First-principles data

Formula, System, Method, Remark, Result
"Si(111), with one H on each top Si atom", "etch step (*Si)2SiF2 + HF(g) + HF(g) → (*Si)SiF3 + *SiH + HF(g) (HF breaking the Si-Si back bond, with a second HF as the proton's relay; once the site has reacted with 1 HF), 1.15 nm² cell", HSE06-D3(BJ)//r2SCAN+rVV10, r2SCAN+rVV10 missed its lab check on barriers, "Ea from the adsorbed state 1.60 eV; transition-state energy relative to the separated reactants 0.93 eV; activation energy of the reverse reaction, measured from the adsorbed products 2.18 eV"
gas-phase reaction Pt(dmamp)2 → Pt(dmamp) + dmamp, dmamp: 1-dimethylamino-2-methyl-2-propoxo, a collision-limit estimate on ωB97M(2)//PBE0-D3(BJ), not checked against measurements; far from the other functionals, "maximum possible log10 k∞ at 200 °C, k∞ in s⁻¹ -37.9; maximum possible log10 k∞ at 300 °C, k∞ in s⁻¹ -27.2; maximum possible log10 k∞ at 400 °C, k∞ in s⁻¹ -19.7"
low-density non-crystalline InGaZnO4 (mass density 4.75 g/cm³), "O atom (neighbours Ga at 1.88 Å (which has 4 O), In at 2.07 Å (5 O), Ga at 2.14 Å (5 O), In at 2.42 Å (4 O); 3.25 Å from the defect) at an O vacancy (charge +1; the missing O was bonded to 1 In, 1 Ga and 1 Zn; nearest metals Zn at 1.9 Å, In at 2.1 Å, Ga at 2.1 Å, Ga at 3.1 Å and Zn at 3.7 Å)", DFT-r2SCAN, a learned potential made the glass; this form is never the stable one in HSE06, s-like net spin within the atom's PAW radius 0.005 electrons; spin-up minus spin-down p occupancy of the atom's PAW sphere 0.038 electrons
a-InGaZnO (In:Ga:Zn = 5:1:6), "O atom (bonded to 1 In, 1 Ga and 2 Zn; 3.32 Å from the defect) at an O vacancy holding two H (charge +2; as one H on metal and a hydroxyl; the missing O was bonded to 1 In and 3 Zn; nearest metals Zn at 1.8 Å, In at 2.0 Å, Zn at 2.4 Å, Zn at 2.4 Å and In at 3.6 Å)", LAK on r2SCAN geometries, such values missed their lab check; a learned potential made the glass; includes a lasting rearrangement of the glass, ¹⁷O C_Q -3.01 MHz
"hydroxylated bixbyite In2O3(111), with 3.4 bridging OH per nm²", "etch step HCl(g) → Cl (on 1 In) + H (on 1 O) (HCl splitting its H-Cl bond, starting over In and O), 1.78 nm² cell", rev-vdW-DF2//r2SCAN+rVV10, not checked against measurements, energy change on forming the product from the separated reactants -1.68 eV
amorphous SiO2 bearing 4.1 silicon-bound CH3 groups per square nanometer, "surface Si atom (bonded to 3 O, and to F of the adsorbate; 1.6 Å below the adsorbate-free surface's top heavy atom) beside reacted NF3 (split into CH3F2N (with CH3 from the slab, with no bond to the surface) and F (on Si)), adsorption density 0.69 nm⁻²", r2SCAN ΔSCF on r2SCAN+rVV10 geometries, "its lab check passed, but had no case like this; one small patch, and a learned potential made the glass; other products may be lower", "Si 2p3/2 core ionization energy (relative to the vacuum level of the surface with no adsorbate, calibrated using one experimental peak) 108.54 eV; XPS chemical shift of Si 2p3/2 from the substrate component 0.46 eV; initial-state component of the Si 2p3/2 binding energy shift with respect to the substrate line 0.19 eV; relaxation contribution to the Si 2p3/2 chemical shift with respect to the substrate peak 0.27 eV"
the aqueous cleavage of the Ti-O bond of Ti(OH)2F-OTi(OH)3 (a cluster model of TiO2) by HCl, "3 further explicit waters, etchant at 1 mol/L, its parts already together, a path on which the metal first binds the new group", ωB97M-V/C-PCM//B3LYP-D4, "this method missed its lab check; the metal has fewer neighbors than in many solids, so may react far more easily than its film; the metal may hold too few waters; ωB97M-V's barriers on metals are below measured ones; forms with a further bridge, which can be much lower, were left out", "Gibbs free energy of activation ΔG‡ at 25 °C for the greatest climb from the reactants or any previously reached minimum 39.7 kJ/mol; log10 k (Eyring, per bond, k in s⁻¹, 25 °C, 1 M preassociated etchant) 5.8"
[CoF(H2O)5]2+ in water, singlet with an octahedral ligand arrangement, B3LYP-D4/C-PCM with no outer waters, -, bond distance between Co and F 1.807 Å; d_min(Co–OH2) 1.914 Å; max. cobalt–water bond length r(Co–Ow) 1.939 Å
the reaction Co(iPr-amd)2* → Co(CH3CH(CH3)NC(CH2)NCH(CH3)CH3)(iPr-amd)* + H* on Si-terminated CoSi2(111), "iPr-amd: N,N'-diisopropylacetamidinate", RPBE//rev-vdW-DF2, "may be bound too weakly, as this method favours another spin", apparent activation energy relative to the gas-phase reactant 1.91 eV
CH3CHCH2_ads on tungsten (110), -, detailed balance with unit sticking on rev-vdW-DF2, this method missed its lab check on binding energies, log10 k_des(200 °C) in s⁻¹ -1.9; log10 k_des(300 °C) in s⁻¹ 1.5; log10 k_des(400 °C) in s⁻¹ 3.9
"loss of one I atom from adsorbed SiI4 to the surface, forming SiI3* and I*, on Si-terminated NiSi2(111)", -, RPBE//rev-vdW-DF2, not checked against measurements; an adsorbate has partly split, "surface reaction energy ΔE, each adsorbate in its own cell -1.25 eV"
the intermediate in the aqueous cleavage of the Si-O bond of Si(CH3)2F-OSiH3 (a cluster model of a low-k organosilicate) by H3PO4, "3 further explicit waters, etchant at 1 mol/L, associative path; at this point: adduct", ωB97M-V/SMD//B3LYP-D4, -, Wiberg bond index of the Si–O bond to the leaving group 0.64; q_IAO(central Si) 1.70 e; IAO charge on the leaving O -0.98 e